Q: What does r²SCAN give for La2Ru3Ni (space group R-3m)?
A: The volume per atom is 18.2 A^3/atom.

Task: estimate the GGA-PBEsol result for a substitutional Sb impurity at the Mn site in Cs2MnCl4 (space group C2/m) (substituted fraction x = 1/4).
Answer: unit-cell parameter a 7.321 angstrom, lattice parameter b 7.334 angstrom, lattice parameter c 9.080 angstrom, average bond length at the dopant site (6 nearest neighbors) 2.735 angstrom and atomic volume change ΔΩ/Ω0 5.238 %

Q: What does GGA-PBEsol give for a substitutional Hf impurity at the Cu site in CuMoO4-III (substituted fraction x = 1/4) (remark: not the ground state)?
A: The energy of substitution is -8.48 eV.

Q: What does GGA-PBEsol give for a substitutional Ag impurity at the Pb site in pyrite-type PbO2 (space group Pa-3) (substituted fraction x = 1/8) (remark: doubtful)?
A: The total magnetization of the cell is 0.257 Bohr magnetons and the largest atomic spin magnetic moment is 0.070 Bohr magnetons.

Q: What does rev-vdW-DF2 give for Cr3TeSe8 (space group P-3m1)?
A: The incompressibility is 46 GPa.

Q: What does WC give for Ca2LaInS4 (space group P2/m)?
A: The volume per atom is 24.7 A^3/atom.

Task: estimate the r²SCAN result for Zn8N4HF3 (space group C222).
Answer: volume per atom 10.8 A^3/atom

Task: estimate the mBEEF result for a substitutional In impurity at the Pb site in Ra2PbTeO6 (space group Fm-3m) (substituted fraction x = 1/4) (remark: doubtful).
Answer: energy of substitution 0.38 eV

Q: What does r2SCAN+rVV10+SOC give for the (110) face of IrPtGe4 (space group I41/amd) (6.3-Å-thick slab)?
A: The D(E) averaged from about 0.2 eV below to about 0.2 eV above EF is 0.515 states/eV per atom.

Task: estimate the HSE result for the (110) face of Ca2AuGa (space group P4/mmm) (10.1-Å-thick slab).
Answer: D(E) averaged from about 0.2 eV below to about 0.2 eV above EF 0.461 states/eV per atom

Q: What does mTASK give for a substitutional B impurity at the C site in rhombohedral BaCN2 (substituted fraction x = 1/12)?
A: The computed widest DOS gap near the Fermi level EF is 3.995 eV and the computed HOMO-LUMO gap is 1.073 eV.

Task: estimate the BLYP result for Zr3Co2Sn3 (space group P-62m).
Answer: D(E) averaged from about 0.4 eV below to about 0.4 eV above EF 0.682 states/eV per atom